CeBaN2 (space group P63/mmc), (11-20) surface, 3.6 Å thick film / PBEsol / surface energy: 0.6 J/m2
Mn2Fe2Co (space group R-3m), (10-11) surface, 6.3 Å film / MACE-MPA-0 (machine-learned potential) / surface energy: 2.9 J/m2